Rh3Ho7 (#186); DFT-r2SCAN; field gradient Vzz (Rh) 8.38 ×10²¹ V/m²; field gradient's asymmetry (Rh) 0.27
NbYAsO (#129); DFT-r2SCAN; volume 17.7 Å³/atom
PtLaSi (#198); DFT-r2SCAN; states at the Fermi level 0.46 per eV per atom
C2H4F7OSb (#14); r2SCAN+rVV10; mean Bader charge (Sb) 3.40 e; mean Bader charge (H) 0.18 e; mean Bader charge (C) 1.00 e; mean Bader charge (O) -1.13 e; mean Bader charge (F) -0.71 e
AlCaNaSi2O7 (#4); DFT-r2SCAN; quadrupole coupling size (Ca) 2.52 MHz; highest NQR line (Ca) 0.540 MHz; field gradient Vzz (Al) 1.83 ×10²¹ V/m²; field gradient's asymmetry (Al) 0.04; quadrupole coupling size (Al) 6.47 MHz; highest NQR line (Al) 1.94 MHz
K7O2Cl3 (#139); r2SCAN+rVV10; formation energy -1.72 eV/atom
InZrSc6 (#123); DFT-r2SCAN; states at the Fermi level per eV per atom of its element (Sc 3d) 0.82; states at the Fermi level per eV per atom of its element (Zr 4d) 1.04; states at the Fermi level per eV per atom of its element (In 5s) 0.008; states at the Fermi level per eV per atom of its element (In 5p) 0.14
HfTiCSe (R3m); DFT-r2SCAN; electrons per atom (filled shells, Hf 5d) 3.0; electrons per atom (filled shells, Ti 3d) 2.9; band centre from the Fermi level (filled shells, Ti 3d) -2.84 eV; electrons per atom (filled shells, C 2p) 3.4; band centre from the Fermi level (filled shells, C 2p) -3.93 eV; electrons per atom (filled shells, Se 4p) 4.5
CaLa5Ga3 (P63/mcm); DFT-r2SCAN; interband ε2 (3 eV) 9.7; interband ε2 (5 eV) 5.9
PdNiNa2F8 (#65); r2SCAN+U; mean electron effective mass 7.80 m_e
Pd2Sc7Se2 (#44); DFT-r2SCAN; absorption of a small sphere in water (400 to 700 nm) 22 μm²/μm³; absorption of a small sphere in water (700 to 1350 nm) 6.5 μm²/μm³
SnY4SbSe2 (#10); r2SCAN+rVV10; bulk modulus 69 GPa
Rb4HI3 (#13); r2SCAN+rVV10; electrons per atom (filled shells, Rb 4p) 6.0; band centre from the valence band top (filled shells, Rb 4p) -10.51 eV; electrons per atom (filled shells, H 1s) 1.6; band centre from the valence band top (filled shells, H 1s) -0.09 eV; electrons per atom (filled shells, I 5p) 5.8; band centre from the valence band top (filled shells, I 5p) -1.58 eV
IrV6Sb (#200); DFT-r2SCAN; shear modulus 95.8 GPa; Young's modulus 250 GPa; Poisson ratio 0.30; density 9.08 g/cm³; hydrostatic bulk modulus 213 GPa; universal anisotropy index 0.25
InZrAg2 (#225); DFT-r2SCAN (remark: metallic, and in good metals electrons carry most of the heat); bulk over shear modulus 4.01; longitudinal sound speed 4.11 km/s; transverse sound speed 1.78 km/s; mean sound speed 2.01 km/s; Debye temperature 223 K; minimum lattice thermal conductivity 0.59 W/(m K)
MgBaSi (#129); DFT-r2SCAN; plasma frequency 1.20 eV; rms Fermi velocity 4.30 ×10⁵ m/s; resistivity times mean free path 155 ×10⁻¹⁶ Ω m²; lowest plasma frequency 0.78 eV; highest plasma frequency 1.36 eV; resistivity times mean free path along best axis 127 ×10⁻¹⁶ Ω m²